First-principles data

Calculations on Zr4CN2O (#10) with r²SCAN yield a mean bond length between the Zr site and its 6 nearest neighbours of 2.312 Å.
Calculations on Zr2GeSiO8 (#12) with r²SCAN yield a mean bond length between the Zr site and its 6 nearest neighbours of 2.079 Å.